Formula	Symmetry	System	Functional	Remark	Result	experiment
delta3-MoN	-	[0001] axis strained uniaxially by -3%	DFT-PBE	-	DOS within ~0.4 eV of E_F 0.376 states/eV per atom	-
ZrHfGe₂S₈	Immm	fixed ZrTiGe₂S₈ cell	DFT-PBEsol	-	DOS within ~0.4 eV of E_F 0.208 states/eV per atom	-
Ta₂WMoS₈	Pmm2	-	DFT-PBE	-	DOS within ~0.4 eV of E_F 0.406 states/eV per atom	-
Ta₅Nb₂Ru₇	P4/mmm	+3% equibiaxial strain in (001)	DFT-PBEsol	-	DOS within ~0.4 eV of E_F 1.018 states/eV per atom; average in-plane stress (tensile positive) 7.360 GPa	-
W₂MoReS₈	P6̄m2	-	vdW-DF-C09	-	DOS within ~0.4 eV of E_F 0.252 states/eV per atom	-
LuLaRu6Si4	P6/mmm	at 1.5 GPa	revTPSS	-	DOS within ~0.4 eV of E_F 0.801 states/eV per atom	-
MnFe₂Co₄Ni₅	Pmmm	under an applied pressure of 4 GPa	AM05	-	DOS within ~0.4 eV of E_F 1.073 states/eV per atom; spin polarization P close to the Fermi level -14.24 %; maximum spin magnetic moment on a single atom 2.656 μB	-
CoP₃ skutterudite	-	-	DFT (r2SCAN)	doubtful	DOS within ~0.4 eV of E_F 0.038 states/eV per atom	-
α-Ti₃C₂Si	-	-	AM05	-	DOS within ~0.4 eV of E_F 0.309 states/eV per atom	-
NaAgO	P4̄3m	-	DFT-PBE	-	DOS within ~0.4 eV of E_F 0.121 states/eV per atom	-
RbAgCuBr₄	P4₂/mmc	+2% equibiaxial strain in (100)	DFT (LDA)	-	DOS within ~0.4 eV of E_F 0.214 states/eV per atom	-
Pb3VN3	Cmcm	-	DFT-PBEsol	-	DOS within ~0.4 eV of E_F 0.340 states/eV per atom	-
ZrTa5C6	P2/m	-3% biaxial strain in the (001) plane, other dimensions held	DFT-PBEsol	-	DOS within ~0.4 eV of E_F 0.299 states/eV per atom; E_strain 52.41 meV/atom; average in-plane stress (tensile positive) -26.69 GPa	-
cubic PbVO3	Pm-3m	spins ferromagnetic	revPBE	-	DOS within ~0.4 eV of E_F 0.392 states/eV per atom; spin polarization P close to the Fermi level 27.61 %; maximum spin magnetic moment on a single atom 0.361 μB	-
Se	Pmma	-	LDA (VWN)	-	DOS within ~0.4 eV of E_F 0.495 states/eV per atom	-
In₂Al₄N₅P	P3m1	+0.5% equibiaxial strain in (0001)	DFT-PBE	-	DOS within ~0.4 eV of E_F 0.042 states/eV per atom	-
ZrMo₃Se₃Te₅	Pm	+2.25% biaxial strain in (001), no Poisson relaxation	PBE+D3(BJ)	-	DOS within ~0.4 eV of E_F 0.507 states/eV per atom; E_strain 10.24 meV/atom; average in-plane stress (tensile positive) 3.075 GPa	-
ZrNbCN	P4mm	[001] axis strained uniaxially by -1.5%	PW91	-	DOS within ~0.4 eV of E_F 0.381 states/eV per atom	-
VFe	Cmmm	fixed MoFe cell	DFT-PBEsol	-	DOS within ~0.4 eV of E_F 1.073 states/eV per atom; maximum spin magnetic moment on a single atom 1.907 μB	unstrained VFe (Pm-3m): ordered moment 0.91 μB (for Fe, ordered alloy, average Fe moment)
AgCu₄As₃S₄	Pm	-	DFT-PBEsol	-	DOS within ~0.4 eV of E_F 0.327 states/eV per atom	-
In₃Ag₅O₄	C2/m	-	DFT (r2SCAN)	doubtful: it relaxed to a cell whose proportions differ from the given one's by over 8%	DOS within ~0.4 eV of E_F 0.250 states/eV per atom	-
TaAsBr	P3̄m1	-	DFT (LDA)	-	DOS within ~0.4 eV of E_F 0.448 states/eV per atom	-
In₃Al₃N₄As₂	P3m1	+0.75% equibiaxial strain in (0001)	DFT (r2SCAN)	-	DOS within ~0.4 eV of E_F 0.050 states/eV per atom; E_strain 1.066 meV/atom; average in-plane stress (tensile positive) 1.496 GPa	-
NbWRu₂O₈	P2/m	+0.8% equibiaxial strain in (100)	DFT-PBE	-	DOS within ~0.4 eV of E_F 0.596 states/eV per atom; E_strain 0.850 meV/atom; average in-plane stress (tensile positive) 1.311 GPa	-